Simulation summary

We ran PBE on Ag2Na2Cl3Br (Pmm2) ((001) in-plane biaxial strain of +1.6%) and found that its length of lattice vector a is 4.131 angstrom, its lattice parameter b is 5.882 angstrom, its unit cell dimension c is 7.867 angstrom, its calculated density is 3.892 g/cm³, its average distance from each atom to its closest neighbor is 2.809 angstrom and its minimum distance from Na to its nearest neighbors is 2.784 angstrom. We ran LDA on Al6PAs3Sb2 (Pmm2) (+1.2% uniaxial strain along [010]) and found that its length of lattice vector a is 4.138 angstrom, its lattice parameter b is 4.088 angstrom, its unit cell dimension c is 17.13 angstrom, its calculated density is 3.789 g/cm³, its average distance from each atom to its closest neighbor is 2.487 angstrom and its minimum distance from Al to its nearest neighbors is 2.406 angstrom.